Calculated properties

formula  space group  method  calculated VBM–CBM gap [eV]  expt.
B2 RbCl  -  DD-RSH-CAM with spin-orbit coupling  8.7  RbCl (rocksalt, Fm-3m): band gap 8.2 eV (80 K, direct, Γ15(3/2)-Γ1 interband threshold, optical absorption)
CaFe2O4  R-3m  r2SCAN meta-GGA  1.1  CaFe2O4 (orthorhombic, Pnma): band gap 1.9 eV
NbSe2Br2  P-1  HSE06 hybrid DFT  1.9  -
NaCa3RuO6 (sodium calcium ruthenium oxide)  R-3c  r2SCAN meta-GGA  1.5  -
LaOsSi (lanthanum osmium silicide)  P4/nmm  r2SCAN+rVV10  0.0  -
NaInPo2  Pna21  r2SCAN+rVV10  1.0  -
RbNiBr3 (rubidium nickel bromide)  P63/mmc  r2SCAN meta-GGA  2.1  -
AuPS4  P-1  DFT (PBE)  1.5  -